{"compound": "freestanding (100)-oriented nonpolar Pbcn ZrO2 thin film with a thickness of 6 cation layers", "system": "indexed on a 5.0 × 5.6 × 5.2 Å cell, with 1 H2O taken up on each face per 29 Å² cell", "method": "one-shot HSE06 on r2SCAN+rVV10 orbitals and geometries", "remark": "not checked against measurements; the Pbcn crystal isn't quite a minimum", "E_rel w.r.t. monoclinic P21/c bulk and H2O(g) at 0 K [meV per cation]": 379.9}